compound & symmetry & system & method & remark & result \\
\hline
PdAuCu2In8 & I4/mmm & - & r2SCAN & doubtful: the k-mesh, or the interpolation on it, may be too coarse & lattice constant a 6.390 Å; lattice constant c 12.77 Å \\
UPt$_4$Ag & F$\bar{4}$3m, no. 216 & - & PET-OMat-S (machine-learned potential) & - & volume per atom 18 Å3/atom \\
DyFe3B2 & P6/mmm & - & PET-OMat-S (machine-learned potential) & - & volume per atom 11 Å3/atom \\
H$_4$MnO$_2$F$_2$ & C2/m, no. 12 & on the lattice of H4CuO2F2 & LDA+U & - & largest on-site spin moment 4.608 μ_B \\